Calculated properties

formula & space group & theory & result \\
\hline
ScMg5In6 & Immm & DFT-r2SCAN & interband ε2 at 3 eV 14; interband ε2 at 5 eV 2.4 \\
CaLaNi4In2 & Pmm2 & DFT-r2SCAN & small-sphere absorption in water over the 400–700 nm range 19 μm²/μm³; small-sphere absorption in water over the 700–1350 nm range 5.5 μm²/μm³ \\
Pd5AuGa6 & Cmmm & DFT-r2SCAN & Ga 4p PDOS per atom integrated over occupied states 2.1; occupied Ga 4p band centre relative to EF -4.40 eV \\
MgAg2Ga & P4/mmm & DFT-r2SCAN & silver 4d density of states at the Fermi energy per eV per silver atom 0.051; gallium 4s density of states at the Fermi energy per eV per gallium atom 0.11; gallium 4p density of states at the Fermi energy per eV per gallium atom 0.54 \\
Tm2Si2O7 & P-1 & DFT-r2SCAN & average Bader volume of Tm 12.1 Å^3; average Bader volume of Si 2.8 Å^3; average Bader volume of O 13.8 Å^3 \\
Ti4Co7Sn6 & R-3m & DFT-r2SCAN & E_f -0.07 eV/atom \\
Ba2AgIn2 & C2/m & DFT-r2SCAN & dNN(Ag–In) 2.87 Å; dNN(Ba–Ag) 3.21 Å \\
Ag3Au4Al2 & C2/m & DFT-r2SCAN & Fermi-level DOS including spin-orbit effects 0.25 per eV per atom \\
Pd5Si & Cmcm & DFT-r2SCAN & mean atoms-in-molecules (AIM) charge on Pd -0.20 e; mean atoms-in-molecules (AIM) charge on Si 0.98 e \\
Y4Mg3Ni2 & P2/m & DFT-r2SCAN & elastic constant C11 70.8 GPa; elastic constant C12 36.9 GPa; elastic constant C13 37.4 GPa; elastic constant C22 78.0 GPa; elastic constant C23 39.7 GPa; elastic constant C33 69.9 GPa \\
USc2NbC4 & P2/m & DFT-r2SCAN & real part of the dielectric constant at a wavelength of 633 nm 10; imaginary part of the dielectric function at 633 nm 15 \\
In2CrNpO8 & Cmmm & DFT-r2SCAN & splitting between the top valence band and the next same-spin band 0.40 eV \\